## aqueous-phase scission of the silicon–oxygen bond in Si(OSiH3)2(OH)-OH (a molecular model for SiO2) by the HF2⁻ ion, 3 additional explicit water molecules, 1 M etchant, associative mechanism
B3LYP-D4/C-PCM results
remark: this method missed its lab check
Gibbs energy rise at 25 °C (between the two points that set ωB97M-V's barrier): 61.8 kJ/mol

## the aqueous cleavage of the Si-O bond of Si(CH2Cl)(OH)2-OSiH3 (a cluster model of a low-k film or a silane's monolayer) by acid hydrolysis with H3O⁺, 3 further explicit waters, etchant at 1 mol/L, associative path
B3LYP-D4/C-PCM results
remark: this method missed its lab check; probably too high, as the hydronium must stay beside the bond
Gibbs energy rise at 25 °C (between the two points that set ωB97M-V's barrier): 102.1 kJ/mol

## aqueous cleavage of the B-N bond of B(OH)2-NHB(NH2)2 (a cluster model of boron nitride) by H3PO4, 3 additional explicit water molecules, 1 M etchant, associative mechanism
B3LYP-D4/C-PCM results
remark: this method missed its lab check
Gibbs energy rise at 25 °C (between the two points that set ωB97M-V's barrier): 30.4 kJ/mol

## Si–C bond cleavage by aqueous HF2⁻ in the low-k organosilicate cluster model Si(CH3)2(OH)-CH3, adduct-free direct pathway, 1 M etchant, 3 added explicit waters
B3LYP-D4/C-PCM results
remark: this method missed its lab check; B3LYP-D4 and ωB97M-V disagree, so the saddle may be misplaced
Gibbs energy rise at 25 °C (between the two points that set ωB97M-V's barrier): 192.3 kJ/mol

## the aqueous cleavage of the Si-C bond of Si(OSiH3)(OH)2-CH3 (a cluster model of a low-k organosilicate) by OH⁻, 3 further explicit waters, etchant at 1 mol/L, associative path
B3LYP-D4/C-PCM results
remark: this method missed its lab check; B3LYP-D4 and ωB97M-V disagree, so the saddle may be misplaced
Gibbs energy rise at 25 °C (between the two points that set ωB97M-V's barrier): 164.8 kJ/mol

## the aqueous cleavage of the In-N bond of In(OH)F(H2O)-NHIn(OH)2(H2O) (a cluster model of InN) by HCl, 3 further explicit waters, etchant at 1 mol/L, its parts already together, a path on which the metal first binds the new group
B3LYP-D4/C-PCM results
remark: this method missed its lab check; the metal has fewer neighbors than in many solids, so may react far more easily than its film; the metal may hold too few waters; ωB97M-V's barriers on metals are below measured ones; forms with a further bridge, which can be much lower, were left out
Gibbs energy rise at 25 °C (between the two points that set ωB97M-V's barrier): 68.1 kJ/mol

## Zr–N bond cleavage in ZrF3-NHZr(OH)3 (a cluster model of an oxidized zirconium nitride surface) by HF2⁻ in aqueous solution, pathway with the entering group first bound to the metal, at 1 M etchant with 3 more explicit waters
B3LYP-D4/C-PCM results
remark: this method missed its lab check; another path, with a much lower barrier, may be taken instead; the metal has fewer neighbors than in many solids, so may react far more easily than its film; the metal may hold too few waters; ωB97M-V's barriers on metals are below measured ones; forms with a further bridge, which can be much lower, were left out
Gibbs energy rise at 25 °C (between the two points that set ωB97M-V's barrier): 81.4 kJ/mol

## Si–H bond cleavage in the silicon cluster model Si(SiH3)2(OH)-H by HF2⁻ in aqueous solution, 3 additional explicit water molecules, 1 M etchant, associative mechanism
B3LYP-D4/C-PCM results
remark: this method missed its lab check
Gibbs energy rise at 25 °C (between the two points that set ωB97M-V's barrier): 63.2 kJ/mol

## HF-assisted hydrolysis of the Si–Si bond in the silicon cluster model Si(SiH3)(OH)2-SiH3 in aqueous solution, adduct-free direct pathway, 1 M etchant, 3 added explicit waters
B3LYP-D4/C-PCM results
remark: this method missed its lab check
Gibbs energy rise at 25 °C (between the two points that set ωB97M-V's barrier): 108.8 kJ/mol

## attack of H3PO4(aq) that breaks the Si–N bond of Si(NH2)(OH)2-N(SiH3)2 (a cluster representing silicon nitride), 3 additional explicit water molecules, 1 M etchant, associative mechanism
B3LYP-D4/C-PCM results
remark: this method missed its lab check; probably overstates the barrier, as another protonated group would leave first; ωB97M-V's Si-N barriers are far below those from measured etch rates
Gibbs energy rise at 25 °C (between the two points that set ωB97M-V's barrier): 39.4 kJ/mol

## hydrolysis of the Ge-Ge bond in Ge(GeH3)2(OH)-GeH3 (a cluster model of germanium) in aqueous solution, +3 explicit H2O, pure H2O, direct, no adduct
B3LYP-D4/C-PCM results
remark: this method missed its lab check; rough, as its top isn't a saddle; ωB97M-V's barriers for Ge and SiGe are far above those from measured etch rates
Gibbs energy rise at 25 °C (between the two points that set ωB97M-V's barrier): 148.8 kJ/mol

## the aqueous cleavage of the Si-F bond of SiH3-F by OH⁻, 3 further explicit waters, etchant at 1 mol/L, associative path
B3LYP-D4/C-PCM results
remark: this method missed its lab check; rough, as its top isn't a saddle
Gibbs energy rise at 25 °C (between the two points that set ωB97M-V's barrier): 32.4 kJ/mol

## splitting of the Si–Br bond in Si(SiH3)3–Br (a cluster mimicking Si after halogen-based etching) on reaction with NH3 under aqueous conditions, 3 additional explicit water molecules, 1 M etchant, associative mechanism
B3LYP-D4/C-PCM results
remark: this method missed its lab check
Gibbs energy rise at 25 °C (between the two points that set ωB97M-V's barrier): 54.9 kJ/mol

## Si–O scission (cluster: Si(OSiH3)2(CH3)-OSiH3, model for: low-k OSG, etchant: H2SO4, solvent: water), associative mechanism, 3 additional explicit waters, preformed etchant complex at 1 mol/L
B3LYP-D4/C-PCM results
remark: this method missed its lab check
Gibbs energy rise at 25 °C (between the two points that set ωB97M-V's barrier): 80.5 kJ/mol

## HF-assisted hydrolysis of the Si–Si bond in the silicon cluster model SiH(SiH3)2-SiH3 in aqueous solution, adduct-free direct pathway, 1 M etchant, 3 added explicit waters
B3LYP-D4/C-PCM results
remark: this method missed its lab check
Gibbs energy rise at 25 °C (between the two points that set ωB97M-V's barrier): 169.0 kJ/mol

## H3PO4-assisted Si(NHSiH3)2(NH2)-NH2 + H2O reaction (aqueous Si–N cleavage, silicon nitride cluster model), 3 additional explicit water molecules, 1 M etchant, associative mechanism
B3LYP-D4/C-PCM results
remark: this method missed its lab check; ωB97M-V's Si-N barriers are far below those from measured etch rates
Gibbs energy rise at 25 °C (between the two points that set ωB97M-V's barrier): 61.5 kJ/mol

## cleavage of the Ge–H bond in the germanium cluster model GeH(GeH3)2–H by NH3 in aqueous solution, adduct-free direct pathway, 1 M etchant, 3 added explicit waters
B3LYP-D4/C-PCM results
remark: this method missed its lab check; ωB97M-V's barriers for Ge and SiGe are far above those from measured etch rates
Gibbs energy rise at 25 °C (between the two points that set ωB97M-V's barrier): 168.5 kJ/mol

## tin silicate model compound Si(OH)3-OSn(OH)3 undergoing Si–O cleavage by H3PO4 in aqueous medium, 3 additional explicit water molecules, 1 M etchant, associative mechanism
B3LYP-D4/C-PCM results
remark: this method missed its lab check; the metal has fewer neighbors than in many solids, so may react far more easily than its film; the metal may hold too few waters; forms with a further bridge, which can be much lower, were left out
Gibbs energy rise at 25 °C (between the two points that set ωB97M-V's barrier): 60.3 kJ/mol

## aqueous cleavage of the Si-As bond of Si(OH)3-AsH2 (a cluster model of arsenic-doped silicon) by OH⁻, 3 additional explicit water molecules, 1 M etchant, associative mechanism
B3LYP-D4/C-PCM results
remark: this method missed its lab check
Gibbs energy rise at 25 °C (between the two points that set ωB97M-V's barrier): 70.0 kJ/mol

## Si(OSiH3)2(OH)-OSiH3 + OH⁻ + N(CH3)4⁺ reaction (aqueous, Si-O cleavage, SiO2 cluster model), associative mechanism, 3 additional explicit waters, preformed etchant complex at 1 mol/L
B3LYP-D4/C-PCM results
remark: this method missed its lab check
Gibbs energy rise at 25 °C (between the two points that set ωB97M-V's barrier): 81.8 kJ/mol

## hydrolytic Si-O cleavage of Si(OH)3-OB(OH)2 (a cluster representing borosilicate glass) by aqueous acid (H3O⁺), 3 additional explicit water molecules, 1 M etchant, associative mechanism
B3LYP-D4/C-PCM results
remark: this method missed its lab check; probably too high, as the hydronium must stay beside the bond
Gibbs energy rise at 25 °C (between the two points that set ωB97M-V's barrier): 90.0 kJ/mol

## the aqueous cleavage of the Ga-O bond of Ga(OH)2(H2O)-OIn(OH)2(H2O) (a cluster model of an oxide of In, Ga, Zn or Sn, such as IGZO or ITO) by oxalic acid, 3 further explicit waters, etchant at 1 mol/L, a path on which the metal first binds the new group
B3LYP-D4/C-PCM results
remark: this method missed its lab check; the metal has fewer neighbors than in many solids, so may react far more easily than its film; the metal may hold too few waters; ωB97M-V's barriers on metals are below measured ones; forms with a further bridge, which can be much lower, were left out
Gibbs energy rise at 25 °C (between the two points that set ωB97M-V's barrier): 40.6 kJ/mol

## the aqueous cleavage of the Si-C bond of SiF3-CH3 (a cluster model of a low-k organosilicate) by water, no further explicit waters, etchant at 1 mol/L, direct path with no adduct
B3LYP-D4/C-PCM results
remark: this method missed its lab check
Gibbs energy rise at 25 °C (between the two points that set ωB97M-V's barrier): 206.1 kJ/mol

## the aqueous cleavage of the Y-O bond of Y(OH)F(H2O)-OY(OH)2(H2O) (a cluster model of Y2O3) by HCl, 3 further explicit waters, etchant at 1 mol/L, its parts already together, a path on which the metal first binds the new group
B3LYP-D4/C-PCM results
remark: this method missed its lab check; the metal has fewer neighbors than in many solids, so may react far more easily than its film; the metal may hold too few waters; ωB97M-V's barriers on metals are below measured ones; forms with a further bridge, which can be much lower, were left out
Gibbs energy rise at 25 °C (between the two points that set ωB97M-V's barrier): 42.7 kJ/mol